Computed values

| Crystal | Space group | Functional | Net magnetic moment [μB/atom] |
|---|---|---|---|
| SbS3F5 | C2 | r²SCAN+D4 | 0.00 |
| titanium tin oxide TiSnO4 | Pnc2 | r²SCAN | 0.00 |
| Mn3SeS2 | I4/mmm | r²SCAN+rVV10 | 0.00 |
| calcium tin antimonide Ca2Sn5Sb | P4/mmm | r²SCAN | 0.00 |